DFT results

Task: estimate the harmonic transition-state theory on optB88-vdW//rev-vdW-DF2 result for the elementary step Si₃H₈(ads) + I(ads) → SiH₃SiH₂SiH₂(ads) + HI(ads) on Si-terminated Mo₃Si(110) at a precoverage of 5.9 I nm⁻² (periodic surface cell of 1.35 square nanometres) (remark: the same calculation in rev-vdW-DF2 missed its lab check on clean surfaces' barriers; the layer rearranges into a higher form than its reference, and a lower one may exist).
Answer: common logarithm of the rate constant of the back reaction in s⁻¹ per site, at 300 °C and unit coverages -1.6

Task: estimate the harmonic transition-state theory on optB88-vdW//rev-vdW-DF2 result for AlH(CH₃)₂* dissociating to Al(CH₃)₂* + H* on Al/Ni-terminated NiAl(110) at 2.4 acac/nm² (1.64 nm² cell, acac: acetylacetonate) (remark: the same calculation in rev-vdW-DF2 missed its lab check on clean surfaces' barriers; the layer rearranges into a lower form than its reference).
Answer: common logarithm of the rate constant of the back reaction in s⁻¹ per site, at 300 °C and unit coverages 8.1

Task: estimate the harmonic transition-state theory on rev-vdW-DF2 result for the reaction CoCl2* + Si* → CoCl* + SiCl* on Co/Si-terminated CoSi(100) precovered with 13.7 Si per nm² (periodic surface cell of 1.17 square nanometres) (remark: this method missed its lab check on clean surfaces' barriers; the surface itself rearranges; the layer rearranges into a higher form than its reference, and a lower one may exist; the barrier may be too high, as the path starts above the reactants' lowest state; a lower path, on which other bonds change too, may exist; the path may rise further; the barrier may be too low, as DFT didn't follow the whole path; only an estimate, as no saddle converged).
Answer: common logarithm of the rate constant of the back reaction in s⁻¹ per site, at 300 °C and unit coverages -5.3

Q: What does harmonic transition-state theory on RPBE//rev-vdW-DF2 give for the reaction Ta(CH3)2(NH3)Cl2* → Ta(CH3)2(NH2)Cl2* + H* on N-terminated ε-TaN(10-11) (remark: a bond is so stretched that an adsorbate may be little more than its pieces; further bonds break past the saddle)?
A: The common logarithm of the rate constant of the back reaction in s⁻¹ per site, at 300 °C and unit coverages is -1.5.

Q: What does harmonic transition-state theory on optB88-vdW//rev-vdW-DF2 give for the reaction N2O* → NO* + N* on Mo(110) precovered with 1.8 CH2CHCHCH2 per nm² (1.12 nm² cell) (remark: the same calculation in rev-vdW-DF2 missed its lab check on clean surfaces' barriers; the layer rearranges into a lower form than its reference; the layer has a lower arrangement that the search missed; the layer rearranges into a higher form than its reference, and a lower one may exist)?
A: The common logarithm of the rate constant of the back reaction in s⁻¹ per site, at 300 °C and unit coverages is -10.5.

Q: What does harmonic transition-state theory on RPBE//rev-vdW-DF2 give for SiH₂I₂* → SiH₂I* + I* on TaSi₂(101̄2), Si-terminated, 7.9 CH₃ nm⁻² precoverage (periodic surface cell of 1.53 square nanometres) (remark: the surface itself rearranges; an adsorbed state may be short-lived; the layer rearranges into a higher form than its reference, and a lower one may exist; the layer has a lower arrangement that the search missed; a lower path, on which other bonds change too, may exist; the barrier may be too low, as DFT didn't follow the whole path)?
A: The common logarithm of the rate constant of the back reaction in s⁻¹ per site, at 300 °C and unit coverages is -3.4.

Task: estimate the harmonic transition-state theory on optB88-vdW//rev-vdW-DF2 result for Pt(CH₃)₂(CO)₂(a) → Pt(CH₂)(CH₃)(CO)₂(a) + H(a) on the Pt(111) facet (remark: the same calculation in rev-vdW-DF2 missed its lab check on barriers; a bond is so stretched that an adsorbate may be little more than its pieces; a ligand is bound by another atom than usual).
Answer: common logarithm of the rate constant of the back reaction in s⁻¹ per site, at 300 °C and unit coverages 3.2

Task: estimate the harmonic transition-state theory on rev-vdW-DF2 result for the reaction SiH3SiH2* → SiH3* + SiH2* on Ni/Si-terminated NiSi(010) (axes b < a < c) (remark: this method missed its lab check on barriers; a pose with a barely broken bond is lower; further bonds break past the saddle).
Answer: common logarithm of the rate constant of the back reaction in s⁻¹ per site, at 300 °C and unit coverages 6.2